First-principles data

Formula	Space group	System	Method	Remark	Result
BaCa(CO3)2	P321	O vacancy, site 6g at 0.19 0.51 0.64	r²SCAN with HSE06 band edges	further charges may be stable	unpaired electrons (charge +2) 0.00; unpaired electrons (charge +1) 1; unpaired electrons (charge 0) 0.00
MgCd3Te4	P-43m	Li on Cd's site	r²SCAN+rVV10 with HSE06 band edges	further charges may be stable	unpaired electrons (charge 0) 1; unpaired electrons (charge -1) 0.00
chromatite (calcium chromate(VI))	-	substitutional Li impurity at the Ca site	r²SCAN with HSE06 band edges	further charges may be stable	unpaired electrons (charge 0) 1; unpaired electrons (charge -1) 0.00
Ba3Ca2Si2N6	C2/c	substitutional C impurity at the N site, 8f (0.21, 0.09, 0.45)	r²SCAN with HSE06 band edges	-	unpaired electrons (charge +1) 0.00; unpaired electrons (charge 0) 1; unpaired electrons (charge -1) 0.00
Ca2MgAs2	Cmc2_1	As vacancy defect, Wyckoff site 4a, x = 0, y = 0.18, z = 0.75	r²SCAN+rVV10 with HSE06 band edges	-	unpaired electrons (charge +2) 1; unpaired electrons (charge +1) 0.00; unpaired electrons (charge 0) 1; unpaired electrons (charge -1) 2
anatase (titanium(IV) oxide)	-	Pd at an interstitial site	r²SCAN with HSE06 band edges	further charges may be stable	unpaired electrons (charge +4) 0.00; unpaired electrons (charge +2) 0.00; unpaired electrons (charge +1) 1; unpaired electrons (charge 0) 0.00
LiCaYBr6	P-31c	Mg on Li's site	r²SCAN+rVV10 with HSE06 band edges	further charges may be stable	unpaired electrons (charge +1) 0.00; unpaired electrons (charge 0) 1
Cd3Se2S	Cc	S on Cd's site, site 4a at 0.02 0.42 0.01	r²SCAN+rVV10 with HSE06 band edges	-	unpaired electrons (charge +2) 0.00; unpaired electrons (charge +1) 1; unpaired electrons (charge 0) 0.00; unpaired electrons (charge -1) 1; unpaired electrons (charge -2) 0.00
Sr5Ge2N6	C2/c	N-on-Ge antisite	r²SCAN with HSE06 band edges	-	unpaired electrons (charge +1) 0.00; unpaired electrons (charge 0) 1; unpaired electrons (charge -1) 0.00
BaTi2O5 (BT2)	Pnma	O self-interstitial	r²SCAN with HSE06 band edges	-	unpaired electrons (charge +2) 0.00; unpaired electrons (charge +1) 1; unpaired electrons (charge 0) 0.00; unpaired electrons (charge -2) 0.00
MgSiAsP	I2_12_12_1	Mg vacancy defect	r²SCAN with HSE06 band edges	further charges may be stable	unpaired electrons (charge +2) 0.00; unpaired electrons (charge +1) 1; unpaired electrons (charge 0) 0.00; unpaired electrons (charge -1) 1; unpaired electrons (charge -2) 0.00
cubic antiperovskite Na3OCl	-	substitutional Ce impurity at the Na site	r²SCAN with HSE06 band edges	further charges may be stable	unpaired electrons (charge +3) 0.00; unpaired electrons (charge +2) 1; unpaired electrons (charge +1) 2